| Formula | System | Functional | Remark | Result |
|---|---|---|---|---|
| amorphous HfO2 slab terminated by 6.7 F per nm² | tricarbonyl(trimethylenemethane)ruthenium adsorbed on a full inhibitor layer of aniline (bound by aniline → aniline*; 3.3 per nm²), less one molecule per cell,, 1.19 nm² surface unit cell | transition-state theory on ωB97M-V//r2SCAN+rVV10 | not checked against measurements; one patch of a glass that a learned potential made; the slab has a lower form; with estimated vibrations | Arrhenius activation energy Ea,des for desorption of the intact molecule, T = 250 °C 0.64 eV; log10[k_des,mol (s⁻¹)] at 150 °C 9.9; log10[k_des,mol (s⁻¹)] at 250 °C 11.4; log10[k_des,mol (s⁻¹)] at 350 °C 12.4 |
| a-SiO2 in the dried state (surface concentration of free OH: 1.4/nm²) with Si sites that are strained and exposed | HfCl4 adsorbed on a full inhibitor layer of (dimethylamino)trimethylsilane (bound by SiMe3(NMe2) → SiC3H9* + C2H6N*; 0.7 per nm²), 1.45 nm² surface unit cell | transition-state theory on ωB97M-V//r2SCAN+rVV10 | not checked against measurements; one patch of a glass that a learned potential made; the slab has a lower form; with estimated vibrations | Arrhenius activation energy Ea,des for desorption of the intact molecule, T = 250 °C 1.00 eV; log10[k_des,mol (s⁻¹)] at 150 °C 6.2; log10[k_des,mol (s⁻¹)] at 250 °C 8.5; log10[k_des,mol (s⁻¹)] at 350 °C 10.0 |
| clean TiN(100) | bis(ethylcyclopentadienyl)ruthenium adsorbed on a full inhibitor layer of iodoethane (bound by EtI → C2H5* + I*; 1.7 per nm²), less one molecule per cell,, 1.78 nm² surface unit cell | transition-state theory on optB88-vdW//r2SCAN+rVV10 | not checked against measurements; with estimated vibrations | Arrhenius activation energy Ea,des for desorption of the intact molecule, T = 250 °C 1.51 eV; log10[k_des,mol (s⁻¹)] at 150 °C 0.3; log10[k_des,mol (s⁻¹)] at 250 °C 3.7; log10[k_des,mol (s⁻¹)] at 350 °C 6.0 |
| W (110), bare | tetrakis(dimethylamido)hafnium adsorbed on a full inhibitor layer of (tert-butyl)(dimethylamino)dimethylsilane (bound by SiMe2(tBu)(NMe2) → SiC8H20N* + ½ H2; 2.0 per nm²), less one molecule per cell,, 1.48 nm² surface unit cell | transition-state theory on r2SCAN+rVV10 | not checked against measurements; with estimated vibrations | Arrhenius activation energy Ea,des for desorption of the intact molecule, T = 250 °C 1.25 eV; base-10 logarithm of the Arrhenius A factor for non-dissociative desorption in s⁻¹ at 250 °C 23.7; log10[k_des,mol (s⁻¹)] at 150 °C 8.8; log10[k_des,mol (s⁻¹)] at 250 °C 11.6 |
| Ru (0001), bare | H2O adsorbed on a full inhibitor layer of butyl(dimethylamino)dimethylsilane (bound by SiMe2(nBu)(NMe2) → SiC8H20N* + ½ H2; 1.9 per nm²), 1.57 nm² surface unit cell | transition-state theory on r2SCAN+rVV10 | this method missed its lab check on layers' densities and losses | Arrhenius activation energy Ea,des for desorption of the intact molecule, T = 250 °C 0.34 eV; base-10 logarithm of the Arrhenius A factor for non-dissociative desorption in s⁻¹ at 250 °C 15.7; log10[k_des,mol (s⁻¹)] at 150 °C 11.6; log10[k_des,mol (s⁻¹)] at 250 °C 12.4; log10[k_des,mol (s⁻¹)] at 350 °C 12.9 |
| Cu (111), bare | (cyclopentadienyl)tris(dimethylamido)hafnium adsorbed on a full inhibitor layer of thiophene (bound by thiophene → C4H3S* + ½ H2; 4.7 per nm²), less one molecule per cell,, 1.48 nm² surface unit cell | transition-state theory on r2SCAN+rVV10 | not checked against measurements; the inhibitors move aside, over an unknown barrier; with estimated vibrations | Arrhenius activation energy Ea,des for desorption of the intact molecule, T = 250 °C 0.73 eV; base-10 logarithm of the Arrhenius A factor for non-dissociative desorption in s⁻¹ at 250 °C 19.1; log10[k_des,mol (s⁻¹)] at 150 °C 10.3; log10[k_des,mol (s⁻¹)] at 250 °C 12.0 |